Relaxed structures from a DFT study of these cases:
- an O vacancy with added Cl near the interface of monoclinic HfO2(001) on amorphous SiO2
- an O vacancy near the interface of monoclinic HfO2(001) on amorphous SiO2

They can include metastable forms and reference structures, such as a clean host or a free molecule. Learned potentials proposed many of the starting structures, and made any amorphous part.

A periodic cell (ClHf50O177Si39, charge +1), relaxed in r2SCAN:
267
Lattice="11.4649 0 0 0.1224 11.5557 0 0 0 26.6217" pbc="T T T"
O 0.515 4.115 0.035
O 10.462 1.886 0.097
O 2.862 8.675 0.091
O 7.91 8.863 0.094
O 3.414 11.354 0.066
O 1.169 6.753 0.223
O 6.122 4.189 0.282
O 2.754 2.325 0.493
O 9.602 5.325 0.501
O 0.559 9.332 0.51
O 7.417 0.289 0.612
Hf 5.648 11.431 0.645
O 5.453 7.023 0.731
Hf 3.54 6.804 0.916
Hf 9.967 9.037 0.963
Hf 0.754 2.256 1.202
Hf 7.728 4.517 1.222
Hf 9.097 0.81 1.387
Hf 4.689 3.218 1.351
Hf 2.377 10.127 1.535
Hf 0.098 5.601 1.565
O 3.574 4.929 1.736
Hf 6.797 8.021 1.658
O 1.155 0.334 1.763
O 8.275 2.713 1.801
O 5.812 9.751 1.865
O 10.6 7.375 1.997
O 5.435 1.476 2.336
O 10.102 10.71 2.407
O 0.876 3.793 2.53
O 7.719 6.188 2.455
O 3.255 8.366 2.559
O 10.783 1.767 2.729
O 8.584 8.692 2.71
O 6.259 4.048 2.803
O 1.62 6.284 2.836
O 3.822 10.987 2.762
O 3.503 2.873 3.205
O 10.281 5.127 3.213
O 8.107 0.576 3.272
O 1.22 9.755 3.27
O 5.858 7.601 3.481
Hf 0.176 0.017 3.637
Hf 7.107 2.314 3.654
Hf 2.585 4.637 3.677
Hf 9.459 6.985 3.69
Hf 4.798 9.364 3.722
Hf 3.939 1.076 3.993
Hf 10.825 3.371 4.131
Hf 6.285 5.707 4.147
Hf 1.738 7.946 4.112
Hf 8.64 10.322 4.079
O 1.901 0.808 4.389
O 6.623 10.051 4.434
O 8.823 3.042 4.503
O 4.287 5.412 4.459
O 11.192 7.567 4.563
O 5.825 1.328 5.006
O 1.272 3.645 5.091
O 8.189 5.939 5.113
O 3.613 8.257 5.148
O 10.52 10.556 5.05
O 11.112 1.478 5.33
O 4.333 10.732 5.331
O 6.567 3.794 5.358
O 2.026 6.083 5.421
O 8.912 8.399 5.362
O 3.555 2.057 5.879
O 10.465 4.407 5.945
O 1.331 8.971 5.928
O 8.249 11.321 5.92
O 5.926 6.597 6.044
Hf 1.56 1.744 6.255
Hf 8.449 4.067 6.319
Hf 10.817 8.631 6.321
Hf 6.245 10.97 6.261
Hf 3.895 6.365 6.357
Hf 9.873 0.428 6.696
Hf 5.28 2.763 6.67
Hf 3.079 9.657 6.723
Hf 0.744 5.059 6.77
Hf 7.666 7.357 6.766
O 2.084 11.442 7.017
O 8.961 2.26 7.146
O 4.32 4.537 7.117
O 6.683 9.132 7.074
O 11.291 6.86 7.242
O 6.187 1.069 7.621
O 1.612 3.355 7.705
O 10.846 10.285 7.65
O 8.549 5.657 7.785
O 3.978 7.96 7.753
O 0.061 1.302 7.947
O 4.754 10.529 7.905
O 6.968 3.645 7.952
O 2.418 5.914 8.05
O 9.325 8.205 8.018
O 8.804 0.094 8.528
O 4.24 2.438 8.5
O 1.999 9.303 8.532
O 11.08 4.671 8.624
O 6.634 7.045 8.667
Hf 1.059 11.113 8.847
Hf 7.842 1.875 8.865
Hf 5.63 8.816 8.916
Hf 3.285 4.203 8.952
Hf 10.211 6.519 9.028
Hf 4.672 0.608 9.24
Hf 9.345 9.832 9.332
Hf 0.132 2.867 9.358
Hf 7.03 5.207 9.387
Hf 2.5 7.551 9.446
O 2.67 0.273 9.611
O 7.381 9.526 9.697
O 5.057 4.904 9.82
O 9.583 2.425 9.95
O 0.529 7.005 9.918
O 6.566 0.834 10.185
O 11.265 10.034 10.199
O 1.953 3.172 10.287
O 4.419 7.738 10.373
O 0.405 0.932 10.547
O 7.294 3.304 10.472
O 8.914 5.396 10.459
O 5.099 10.221 10.493
O 2.806 5.588 10.676
O 9.679 7.866 10.707
O 4.278 1.627 11.008
O 2.084 8.693 11.177
O 8.97 10.987 11.174
O 11.182 3.884 11.294
Hf 9.163 3.698 11.441
Hf 2.298 1.158 11.49
O 6.692 6.141 11.51
Hf 4.678 5.881 11.643
Hf 6.986 10.479 11.558
Hf 0.16 8.012 11.719
Hf 6.073 2.162 11.78
Hf 10.821 11.211 11.811
Hf 1.549 4.518 12.033
Hf 3.892 9.41 11.952
Hf 8.335 7.096 12.317
O 3.049 11.097 12.271
O 7.599 8.83 12.404
O 5.001 3.88 12.48
O 6.756 0.568 12.784
O 2.535 2.836 12.774
O 1.411 6.793 12.807
O 10.982 9.537 12.754
O 7.616 3.098 12.931
O 10.354 6.465 12.952
O 4.034 7.566 12.959
O 0.717 0.436 13.079
O 5.448 10.306 13.117
O 3.274 5.282 13.293
O 4.795 1.676 13.546
Si 3.96 3.118 13.537
Si 2.78 6.782 13.678
O 9.498 4.187 13.772
O 0.596 4.519 13.753
Cl 9.678 1.307 13.855
Si 5.498 0.171 14.056
Si 10.72 5.296 14.082
O 1.854 9.667 14.217
Si 8.52 2.958 14.253
O 8.091 6.796 14.3
Si 1.084 11.134 14.429
O 3.695 3.429 15.06
O 4.477 11.238 15.143
O 6.6 0.639 15.218
O 2.583 7.334 15.18
O 11.127 10.802 15.159
O 1.883 0.404 15.472
O 9.395 8.733 15.521
Si 1.977 8.784 15.606
O 7.978 2.77 15.737
O 10.709 5.498 15.667
Si 8.31 7.522 15.728
Si 10.647 9.568 16.105
O 0.492 8.6 16.193
Si 3.294 11.245 16.188
O 6.908 8.042 16.314
Si 6.809 1.724 16.376
Si 4.274 3.647 16.536
O 2.876 9.707 16.581
O 5.612 2.756 16.689
O 4.513 5.234 16.662
O 8.833 6.557 16.949
Si 10.229 5.792 17.191
O 3.529 0.51 17.521
O 4.623 7.782 17.473
O 10.246 10.185 17.525
O 3.159 3.151 17.585
O 7.182 0.945 17.743
Si 6.114 8.419 17.664
Si 4.11 6.284 17.831
O 6.273 10.021 17.765
O 11.358 6.717 17.871
O 2.518 6.237 18.066
O 10.082 4.524 18.212
Si 2.979 1.761 18.39
O 1.422 1.544 18.723
Si 6.977 11.175 18.663
Si 1.133 6.427 18.869
O 4.932 5.77 19.128
O 6.637 7.778 19.079
Si 10.005 10.54 19.077
O 8.401 10.695 19.296
O 10.652 0.342 19.469
O 3.905 1.841 19.7
Si 10.748 4.326 19.714
O 0.711 5.109 19.714
O 1.308 7.702 19.811
O 5.874 11.449 19.809
Si 0.322 1.399 19.902
Si 6.112 6.511 19.949
O 10.67 9.36 19.974
O 11.012 2.793 20.079
O 7.357 5.529 20.233
O 1.748 10.14 20.5
Si 4.764 0.854 20.647
Si 0.652 8.937 20.579
O 9.779 4.904 20.878
O 1.109 0.984 21.273
O 5.427 6.873 21.388
O 3.641 0.034 21.523
O 5.805 1.757 21.477
Si 8.296 5.073 21.474
Si 2.171 11.247 21.621
O 5.18 4.245 21.914
O 7.707 3.659 22.072
O 0.457 8.524 22.129
Si 6.21 3.058 22.318
Si 5.004 5.756 22.486
O 8.274 6.248 22.618
O 3.522 5.881 23.063
O 1.74 10.613 23.074
Si 0.736 9.369 23.468
O 5.981 5.879 23.774
O 6.03 2.54 23.856
Si 7.378 6.641 23.927
O 10.792 9.874 24.048
O 7.099 8.201 24.22
O 10.07 0.756 24.339
O 1.695 4.723 24.337
O 11.218 3.027 24.395
Si 3.207 5.224 24.518
O 8.26 10.445 24.501
O 3.498 1.474 24.558
O 1.325 8.394 24.61
O 10.702 5.544 24.742
Si 9.774 10.822 24.83
Si 4.784 2.473 24.862
O 4.118 3.935 24.914
Si 0.322 4.398 25.043
Si 11.058 1.662 25.193
O 8.125 6.05 25.246
Si 7.248 9.434 25.272
O 1.091 1.107 25.659
Si 9.654 6.24 25.747
O 3.437 6.272 25.673
O 5.912 10.216 25.695
Si 2.732 1.126 25.947
O 10.113 7.746 26.003
Si 1.362 8.233 26.203
O 5.191 1.859 26.333
O 9.931 10.821 26.453

A periodic cell (ClHf50O177Si39, charge -1), relaxed in r2SCAN:
267
Lattice="11.4649 0 0 0.1224 11.5557 0 0 0 26.6217" pbc="T T T"
O 0.518 4.096 0.041
O 10.47 1.861 0.099
O 2.859 8.655 0.091
O 7.912 8.852 0.111
O 3.423 11.332 0.07
O 1.155 6.738 0.2
O 6.129 4.174 0.287
O 2.754 2.305 0.499
O 9.613 5.302 0.518
O 0.559 9.316 0.507
O 7.421 0.263 0.623
Hf 5.645 11.417 0.691
O 5.438 7.009 0.756
Hf 3.525 6.786 0.949
Hf 9.97 9.021 0.979
Hf 0.757 2.236 1.217
Hf 7.733 4.495 1.237
Hf 9.1 0.79 1.401
Hf 4.703 3.201 1.373
Hf 2.383 10.107 1.548
Hf 0.108 5.586 1.58
O 3.581 4.901 1.731
Hf 6.801 7.992 1.68
O 1.163 0.316 1.761
O 8.284 2.691 1.796
O 5.826 9.727 1.872
O 10.607 7.357 1.994
O 5.446 1.45 2.339
O 10.108 10.688 2.399
O 0.888 3.774 2.534
O 7.727 6.164 2.462
O 3.269 8.352 2.559
O 10.789 1.746 2.729
O 8.593 8.669 2.716
O 6.268 4.022 2.808
O 1.653 6.272 2.813
O 3.842 10.972 2.753
O 3.525 2.859 3.218
O 10.303 5.115 3.22
O 8.125 0.561 3.282
O 1.233 9.738 3.271
O 5.874 7.584 3.498
Hf 0.186 0.004 3.655
Hf 7.12 2.297 3.681
Hf 2.592 4.618 3.696
Hf 9.469 6.968 3.712
Hf 4.811 9.35 3.741
Hf 3.947 1.056 4.019
Hf 1.752 7.928 4.131
Hf 8.648 10.3 4.1
Hf 10.834 3.352 4.153
Hf 6.296 5.683 4.175
O 1.912 0.793 4.383
O 6.631 10.041 4.428
O 8.832 3.036 4.494
O 4.298 5.393 4.453
O 11.207 7.546 4.555
O 5.842 1.31 5.011
O 10.533 10.545 5.042
O 1.288 3.628 5.09
O 8.206 5.921 5.12
O 3.63 8.242 5.149
O 11.126 1.464 5.324
O 4.344 10.72 5.327
O 6.581 3.774 5.365
O 2.04 6.066 5.409
O 8.928 8.378 5.362
O 3.569 2.027 5.89
O 1.342 8.942 5.924
O 8.259 11.277 5.931
O 10.475 4.375 5.951
O 5.936 6.554 6.055
Hf 1.566 1.726 6.284
Hf 10.828 8.596 6.344
Hf 6.252 10.941 6.287
Hf 8.455 4.042 6.353
Hf 3.902 6.336 6.38
Hf 9.886 0.406 6.716
Hf 5.297 2.738 6.705
Hf 3.089 9.636 6.744
Hf 0.753 5.041 6.795
Hf 7.68 7.325 6.796
O 6.669 9.084 7.044
O 2.092 11.417 7.001
O 8.954 2.226 7.118
O 4.328 4.51 7.115
O 11.297 6.836 7.237
O 6.192 1.032 7.626
O 10.862 10.249 7.639
O 1.627 3.331 7.699
O 8.564 5.618 7.797
O 3.989 7.927 7.753
O 0.073 1.278 7.933
O 4.762 10.499 7.901
O 6.982 3.614 7.969
O 2.427 5.888 8.044
O 9.331 8.165 8.011
O 8.844 0.079 8.529
O 4.257 2.418 8.509
O 2.011 9.28 8.519
O 11.108 4.668 8.609
O 6.663 7.018 8.684
Hf 7.882 1.86 8.904
Hf 5.641 8.784 8.928
Hf 1.068 11.096 8.86
Hf 3.293 4.18 8.98
Hf 10.203 6.482 9.074
Hf 4.697 0.588 9.269
Hf 9.365 9.8 9.348
Hf 0.108 2.865 9.398
Hf 7.061 5.176 9.46
Hf 2.5 7.531 9.473
O 2.689 0.25 9.591
O 7.376 9.553 9.622
O 5.063 4.878 9.833
O 9.596 2.426 9.899
O 0.526 7.014 9.911
O 6.594 0.819 10.202
O 11.287 10.028 10.191
O 1.97 3.154 10.288
O 4.433 7.717 10.379
O 0.432 0.92 10.516
O 7.314 3.266 10.49
O 8.929 5.388 10.499
O 5.116 10.207 10.48
O 2.807 5.571 10.669
O 9.677 7.889 10.683
O 4.291 1.608 11.014
O 8.978 10.88 11.15
O 2.111 8.707 11.153
O 11.187 3.891 11.258
Hf 2.314 1.145 11.488
O 6.677 6.06 11.53
Hf 7 10.453 11.541
Hf 9.118 3.584 11.613
Hf 4.671 5.834 11.678
Hf 0.145 8.09 11.709
Hf 6.099 2.152 11.837
Hf 10.817 11.296 11.821
Hf 3.924 9.381 11.943
Hf 1.511 4.52 12.045
O 7.498 8.709 12.243
O 3.095 11.075 12.238
Hf 8.373 7.028 12.311
O 4.906 3.838 12.46
O 1.43 6.804 12.712
O 6.719 0.514 12.804
O 2.482 2.814 12.8
O 11.02 9.623 12.761
O 0.808 0.492 13.041
O 7.451 3.19 12.981
O 10.436 6.745 12.982
O 4.028 7.551 12.983
Cl 9.682 1.596 13.098
O 5.458 10.227 13.127
O 3.231 5.282 13.325
Si 3.919 3.062 13.545
O 9.276 4.601 13.454
O 4.771 1.634 13.58
O 0.471 4.601 13.705
Si 2.737 6.791 13.659
Si 10.597 5.417 13.989
Si 5.465 0.091 14.061
O 1.793 9.753 14.222
O 8.203 7.04 14.319
Si 1.06 11.239 14.42
Si 7.587 3.918 14.523
O 3.663 3.418 15.062
O 2.438 7.368 15.145
O 11.053 11.015 15.093
O 4.371 11.153 15.09
O 6.521 0.439 15.276
O 1.845 0.442 15.529
O 7.945 2.616 15.572
O 10.535 5.45 15.603
Si 1.846 8.825 15.57
O 9.208 9.105 15.596
Si 8.335 7.729 15.754
O 0.324 8.723 16.097
Si 10.57 9.812 16.07
Si 3.242 11.206 16.187
Si 6.85 1.642 16.289
O 6.87 8.013 16.353
Si 4.303 3.574 16.518
O 2.764 9.682 16.596
O 5.586 2.618 16.659
O 4.563 5.159 16.695
O 9.013 6.877 16.991
Si 10.274 5.887 17.131
O 3.529 0.438 17.533
O 4.626 7.734 17.532
O 10.361 10.433 17.537
O 3.166 3.096 17.569
O 7.223 0.911 17.711
O 0.117 6.657 17.678
Si 6.104 8.407 17.702
O 6.246 10.007 17.802
Si 4.189 6.205 17.864
O 2.623 6.13 18.182
O 10.047 4.704 18.257
Si 2.986 1.71 18.371
Si 6.99 11.179 18.642
O 1.429 1.488 18.73
Si 1.203 6.447 18.841
O 5.044 5.705 19.145
O 6.65 7.792 19.127
Si 10.021 10.623 19.092
O 8.41 10.681 19.287
O 10.611 0.411 19.628
O 3.905 1.818 19.69
Si 10.744 4.417 19.722
O 1.338 7.79 19.703
O 0.678 5.237 19.78
O 5.91 11.464 19.819
Si 0.339 1.451 19.923
O 10.689 9.398 19.936
O 11.075 2.877 20.012
Si 6.156 6.511 19.984
O 7.412 5.559 20.297
Si 0.677 8.985 20.527
O 1.747 10.211 20.484
Si 4.78 0.856 20.641
O 9.802 4.887 20.957
O 1.145 1.06 21.3
O 5.431 6.868 21.409
O 3.659 0.045 21.538
O 5.807 1.77 21.482
Si 8.322 5.074 21.54
Si 2.179 11.295 21.624
O 5.181 4.244 21.934
O 7.708 3.662 22.12
O 0.505 8.538 22.079
Si 6.209 3.057 22.338
Si 5.005 5.753 22.505
O 8.296 6.242 22.69
O 3.522 5.881 23.08
O 1.735 10.633 23.064
Si 0.742 9.37 23.438
O 5.979 5.868 23.796
O 6.025 2.528 23.871
Si 7.371 6.632 23.979
O 10.78 9.854 23.999
O 10.082 0.733 24.338
O 1.683 4.732 24.343
O 7.085 8.191 24.256
O 11.235 3.001 24.402
Si 3.2 5.219 24.535
O 8.26 10.425 24.504
O 3.5 1.457 24.568
O 1.324 8.406 24.596
O 10.675 5.507 24.749
Si 9.781 10.795 24.822
Si 4.779 2.461 24.879
O 4.106 3.92 24.908
Si 0.316 4.38 25.055
Si 11.069 1.634 25.2
O 8.107 6.037 25.302
Si 7.246 9.432 25.301
O 1.099 1.072 25.656
O 3.438 6.259 25.691
O 5.912 10.217 25.712
Si 9.651 6.221 25.771
Si 2.736 1.104 25.96
O 10.107 7.731 25.998
Si 1.361 8.222 26.195
O 5.19 1.849 26.345
O 9.944 10.792 26.439

A periodic cell (ClHf50O177Si39, charge -3), relaxed in r2SCAN:
267
Lattice="11.4649 0 0 0.1224 11.5557 0 0 0 26.6217" pbc="T T T"
O 10.545 1.798 0.101
O 0.503 4.138 0.094
O 2.866 8.662 0.087
O 7.922 8.824 0.083
O 3.471 11.324 0.096
O 1.187 6.746 0.186
O 6.095 4.208 0.277
O 2.72 2.285 0.442
O 9.59 5.313 0.531
O 0.566 9.322 0.515
O 7.423 0.266 0.567
Hf 5.674 11.421 0.712
O 5.404 7.029 0.817
Hf 3.477 6.792 1.003
Hf 9.98 9.03 0.981
Hf 7.708 4.495 1.227
Hf 9.141 0.783 1.366
Hf 0.796 2.248 1.403
Hf 4.705 3.194 1.384
Hf 0.103 5.596 1.583
Hf 2.418 10.118 1.57
O 1.177 0.29 1.735
O 8.197 2.675 1.736
O 3.595 4.888 1.733
Hf 6.818 7.985 1.682
O 5.895 9.746 1.896
O 10.627 7.385 1.984
O 5.461 1.46 2.349
O 10.123 10.672 2.373
O 7.739 6.167 2.46
O 10.499 1.768 2.647
O 0.928 3.943 2.569
O 3.343 8.392 2.562
O 8.608 8.674 2.715
O 6.266 4.037 2.809
O 1.748 6.364 2.76
O 3.897 10.994 2.765
O 3.517 2.859 3.223
O 10.341 5.155 3.247
O 8.098 0.538 3.251
O 1.291 9.783 3.28
O 5.925 7.611 3.518
Hf 0.259 0.178 3.596
Hf 7.18 2.304 3.653
Hf 2.621 4.66 3.688
Hf 9.522 6.979 3.704
Hf 4.881 9.385 3.752
Hf 3.999 1.073 4.048
Hf 10.95 3.277 4.088
Hf 1.801 7.999 4.107
Hf 8.717 10.325 4.081
Hf 6.346 5.698 4.166
O 2.049 0.691 4.513
O 8.87 3.044 4.472
O 4.345 5.431 4.454
O 11.258 7.618 4.53
O 6.695 10.052 4.465
O 5.913 1.34 5.041
O 10.579 10.604 5.047
O 1.405 3.637 5.121
O 8.247 5.957 5.105
O 3.686 8.276 5.155
O 11.196 1.508 5.342
O 6.629 3.821 5.369
O 2.081 6.11 5.385
O 8.98 8.414 5.359
O 4.431 10.74 5.362
O 3.662 2.067 5.932
O 10.556 4.363 5.939
O 1.411 8.996 5.938
O 8.322 11.32 5.935
O 5.984 6.616 6.051
Hf 1.655 1.759 6.265
Hf 8.544 4.045 6.303
Hf 10.887 8.68 6.304
Hf 6.331 10.996 6.294
Hf 3.953 6.386 6.352
Hf 9.95 0.446 6.694
Hf 5.39 2.779 6.717
Hf 0.8 5.08 6.744
Hf 3.162 9.68 6.74
Hf 7.732 7.375 6.759
O 8.983 2.231 7.101
O 4.396 4.554 7.104
O 6.765 9.162 7.097
O 2.21 11.469 7.073
O 11.334 6.886 7.176
O 6.277 1.071 7.685
O 1.709 3.39 7.716
O 8.622 5.682 7.729
O 10.944 10.303 7.66
O 4.06 7.985 7.762
O 0.169 1.323 7.933
O 4.839 10.551 7.948
O 7.063 3.649 7.967
O 2.491 5.96 8.016
O 9.388 8.241 8.007
O 2.072 9.328 8.527
O 8.918 0.126 8.563
O 4.356 2.478 8.56
O 11.224 4.763 8.602
O 6.718 7.106 8.659
Hf 1.163 11.155 8.849
Hf 3.373 4.242 8.95
Hf 5.723 8.855 8.94
Hf 7.953 1.894 8.952
Hf 10.271 6.55 9.01
Hf 4.81 0.643 9.307
Hf 0.26 2.938 9.335
Hf 9.43 9.845 9.34
Hf 7.147 5.252 9.367
Hf 2.557 7.569 9.428
O 2.794 0.266 9.651
O 9.714 2.618 9.702
O 7.46 9.594 9.729
O 5.096 5.025 9.788
O 0.572 7.133 9.879
O 11.351 10.111 10.208
O 6.688 0.808 10.292
O 2.128 3.176 10.302
O 8.979 5.521 10.375
O 4.465 7.773 10.396
O 0.53 1.004 10.536
O 7.222 3.518 10.508
O 5.211 10.243 10.542
O 2.83 5.627 10.642
O 9.74 7.969 10.699
O 4.44 1.588 11.097
O 2.155 8.798 11.138
O 11.335 3.866 11.218
O 9.068 10.975 11.181
Hf 9.217 3.651 11.407
Hf 2.453 1.198 11.482
O 6.713 6.168 11.52
Hf 4.736 5.894 11.611
Hf 7.128 10.514 11.632
Hf 0.174 8.171 11.684
Hf 6.369 2.261 11.847
Hf 10.894 11.378 11.764
Hf 3.919 9.431 11.893
Hf 1.595 4.555 12.027
Hf 8.434 7.022 12.287
O 7.597 8.782 12.344
O 3.07 11.101 12.34
O 4.997 3.851 12.421
O 1.469 6.847 12.624
O 11.082 9.737 12.736
O 2.564 2.849 12.851
O 9.252 4.88 13.043
O 4.027 7.704 13.042
O 0.751 0.547 13.136
O 7.383 0.606 13.072
O 10.473 6.984 13.117
O 5.531 10.485 13.121
O 3.303 5.37 13.293
Cl 10.038 2.038 13.458
Si 4.053 3.041 13.493
O 4.733 1.511 13.627
O 7.14 3.063 13.613
O 0.433 4.708 13.63
Si 2.746 6.855 13.609
Si 10.524 5.49 13.866
Si 8.027 1.8 13.976
Si 5.026 0.006 14.263
O 8.049 6.919 14.306
O 1.627 9.736 14.296
Si 0.867 11.201 14.456
O 3.934 3.477 15.013
O 2.317 7.334 15.114
O 3.947 10.872 15.083
O 10.829 10.972 15.085
O 6.036 0.263 15.506
O 10.344 5.318 15.492
O 8.946 9.095 15.515
O 8.131 1.637 15.601
Si 1.603 8.718 15.563
O 1.56 0.35 15.696
Si 8.192 7.649 15.701
O 11.509 8.584 15.967
Si 10.338 9.724 16
Si 2.918 11.033 16.294
Si 6.753 1.358 16.432
O 6.739 7.873 16.376
Si 4.498 3.549 16.494
O 5.876 2.709 16.648
O 2.411 9.535 16.729
O 4.671 5.126 16.781
O 8.986 6.877 16.93
Si 10.195 5.813 17.013
O 3.427 0.27 17.545
O 3.351 2.941 17.465
O 0.096 6.518 17.538
O 10.162 10.249 17.511
O 4.532 7.674 17.635
Si 6.043 8.275 17.755
O 7.04 0.752 17.9
Si 4.135 6.126 17.927
O 6.22 9.863 17.916
O 2.558 5.984 18.131
O 9.943 4.662 18.182
Si 3.019 1.629 18.333
O 1.446 1.572 18.682
Si 1.129 6.35 18.756
Si 6.926 10.996 18.825
O 6.629 7.633 19.141
Si 9.983 10.52 19.077
O 4.909 5.639 19.26
O 10.632 0.333 19.441
O 8.389 10.584 19.412
O 3.957 1.691 19.634
Si 10.641 4.354 19.644
O 1.264 7.703 19.611
O 0.583 5.159 19.702
Si 0.301 1.414 19.82
O 10.961 2.801 19.904
O 10.687 9.342 19.94
Si 6.096 6.4 20.043
O 5.858 11.255 20.009
O 7.332 5.415 20.304
O 1.752 10.127 20.442
Si 0.68 8.898 20.505
Si 4.748 0.775 20.702
O 9.738 4.819 20.904
O 1.071 0.99 21.199
O 5.773 1.739 21.477
O 5.434 6.829 21.466
O 3.576 0.037 21.569
Si 8.278 4.997 21.55
Si 2.106 11.242 21.591
O 5.177 4.214 21.971
O 7.698 3.581 22.142
O 0.53 8.449 22.053
Si 6.186 3.008 22.374
Si 4.996 5.717 22.572
O 8.261 6.194 22.66
O 1.649 10.596 23.009
O 3.511 5.872 23.112
Si 0.688 9.32 23.419
O 5.988 5.837 23.836
O 6.011 2.47 23.887
O 10.699 9.802 23.894
Si 7.375 6.623 23.984
O 7.095 8.186 24.223
O 10.122 0.711 24.325
O 1.664 4.779 24.387
O 11.362 2.929 24.451
O 8.236 10.432 24.476
O 3.522 1.404 24.578
Si 3.189 5.213 24.585
O 1.3 8.42 24.598
O 10.636 5.42 24.747
Si 9.769 10.783 24.78
Si 4.761 2.43 24.908
O 4.092 3.89 24.86
Si 0.321 4.344 25.114
Si 11.159 1.546 25.234
O 8.12 6.034 25.288
Si 7.242 9.428 25.297
O 1.141 0.822 25.509
O 3.491 6.239 25.727
O 5.901 10.188 25.711
Si 9.666 6.203 25.777
Si 2.707 1.045 25.956
O 10.139 7.708 25.975
Si 1.365 8.237 26.208
O 5.207 1.862 26.366
O 9.954 10.746 26.385
